Calculated properties

Crystal; Space group; Theory; Bulk modulus [GPa]
NaAlS2; C2/c; PBEsol; 24
WSnPtS6; Cm; rVV10; 36
lithium hexafluoroplumbate(IV); P3̄1m; SevenNet-l3i5 (machine-learned potential); 49
intermetallic MnFePdGa; F4̄3m; MACE-MPA-0 (machine-learned potential); 140
intermetallic BaCa₂LaAu; P4/mmm; MACE-MPA-0 (machine-learned potential); 23
TiWMo₂Si₈ (titanium tungsten molybdenum silicide); Pmmm; PBEsol; 202
Ag₃Sc₂InSe₆ (silver scandium indium selenide); C2/m; PET-OMat-S (machine-learned potential); 45
Au₃NbTe₄ (gold niobium telluride); P4̄3m; PBEsol; 31